First-principles data

## Fe3Sr4O10 [I4/mmm]
r²SCAN results
remark: the magnetic order is undecided
magnetic moment: 0.7 μB/atom

## AgLiO [Cmme]
r²SCAN results
magnetic moment: 0.0 μB/atom

## Al2OsRu [Fm-3m]
r²SCAN results
magnetic moment: 0.0 μB/atom

## Nb3P7 [Cm]
r²SCAN results
magnetic moment: 0.0 μB/atom